| crystal | symmetry | system | theory | remark | surface energy σ [J/m²] |
|---|---|---|---|---|---|
| spinel MgLu2S4 | - | (311) surface | DFT (r2SCAN) | - | 0.8 |
| corundum-type Ti2O3 | - | (01-12) surface | r2SCAN+rVV10 | - | 1.5 |
| ZrHg3Mg8S12 | P1, #1 | (001) surface | DFT (r2SCAN) | - | 0.4 |
| ZnDyCsSe3 | Cmcm, #63 | (130) surface | r2SCAN+rVV10 | - | 0.4 |
| SrO3 | Aea2 | (001) surface | DFT (r2SCAN) | may be polar | 1.0 |
| AlNi6Co | P4/mmm, #123 | (112) surface | DFT (r2SCAN) | - | 2.1 |
| Ba3Ca2Si2N6 | C2/c | (11-1) surface | DFT (r2SCAN) | - | 0.8 |
| CoFe4V | P4/mmm, #123 | (103) surface | DFT (r2SCAN) | - | 2.6 |
| GaLaOS2 | Pbcm, #57 | (101) surface | DFT (r2SCAN) | - | 0.7 |
| Ga3AsTeSe2 | Cm | (20-1) surface | r2SCAN+rVV10 | - | 0.6 |
| FeMn3Ge2 | Cm, #8 | (010) surface | DFT (r2SCAN) | - | 1.2 |
| NaSnN | P63mc | (20-21) surface | r2SCAN+rVV10 | may be polar | 1.0 |
| BeZn7Te8O32 | C2, #5 | (10-1) surface | DFT (r2SCAN) | - | 1.3 |
| hexagonal GaPtMn | P6_3/mmc, #194 | (10-13) surface | DFT (r2SCAN) | - | 1.3 |
| ordered Hf0.5Ti0.5O2 | P2_12_12, #18 | (101) surface | r2SCAN+rVV10 | - | 1.5 |
| Sn3Fe2Mn | Cmmm, #65 | (110) surface | DFT (r2SCAN) | - | 1.0 |
| Nb5Si2As | I4/mcm, #140 | (111) surface | r2SCAN+rVV10 | - | 2.6 |
| VSrKO4 | P2_12_12_1, #19 | (111) surface | DFT (r2SCAN) | - | 0.6 |
| Au2GeTe2S | Cmc2_1, #36 | (111) surface | r2SCAN+rVV10 | - | 0.3 |
| Ti6N | P-31c, #163 | (2-1-12) surface | DFT (r2SCAN) | - | 2.1 |
| Cs2SnSb2S6 | P-3 | (0001) surface | DFT (r2SCAN) | - | 0.1 |
| Cs2Pb2Te3 | I213 | (310) surface | r2SCAN+rVV10 | - | 0.2 |
| CrFe3Zn2O8 | R-3m, #166 | (11-23) surface | r2SCAN+U | may be polar | 1.5 |
| OsMnTi2 | Fm-3m, #225 | (110) surface | DFT (r2SCAN) | - | 2.4 |